First-principles data

Compound, Symmetry, System, Functional, Remark, Result
rhombohedral ordered CdS0.75Te0.25, "R3m, #160", -, r2SCAN+SOC, -, calculated Eg 0.00 eV
Ni3PtN, Pm-3m, -, RPA@r2SCAN, -, ΔHf 0.03 eV/atom
orthorhombic Zn3SSeTe, "Imm2, #44", -, PET-OMat-S (machine-learned potential), without LO-TO splitting, maximum zone-center phonon frequency (no LO-TO splitting) 265 cm⁻¹
tetragonal CsRb2TaPo4, "I-42m, #121", -, r2SCAN, -, ΔHf -0.74 eV/atom
orthorhombic Ti3CoIr2Al6, "Cmmm, #65", -, HSE06, without LO-TO splitting, maximum zone-center phonon frequency (no LO-TO splitting) 384 cm⁻¹
trigonal Ga5AlP6, "P31m, #157", with the lattice vectors of Ga5AlAs6, r2SCAN, -, calculated Eg 1.45 eV
hexagonal MgHf4InN2, "P-6m2, #187", -, HSE06, -, "near-Fermi-level density of states (DOS, window half-width ≈ 0.2 eV) 0.332 states/eV per atom"
Ca3SnF2, Cmcm, +1.6% biaxial strain in the (001) plane, PBEsol, -, lowest ω_opt(Γ) (< 0 if imaginary) 52.97 cm⁻¹